Simulation summary

Crystal	Case	Method	Remark	N 1s binding energy shift with respect to N bonded to 2 C and Ta in gas-phase TBTDET [eV]	Initial-state part of the N 1s shift (relative to N bonded to 2 C and Ta in gaseous Ta(NtBu)(NEt2)3) [eV]	Final-state (screening) part of the N 1s shift (relative to N bonded to 2 C and Ta in gaseous Ta(NtBu)(NEt2)3) [eV]
monoclinic HfO2(-111) hydroxylated to 2.3 bridged and 2.3 terminal OH groups/nm²	N atom (in C16H40N4Ta; bonded to 2 C and Ta; one of 2 alike) of reacted Ta(NtBu)(NEt2)3 (turned into C16H40N4Ta (with H from the slab, on O)), coverage 0.57 × 10¹⁴ cm⁻²	r2SCAN ΔSCF on r2SCAN+rVV10 geometries	not checked against measurements; other products may be lower	-0.23	0.61	-0.84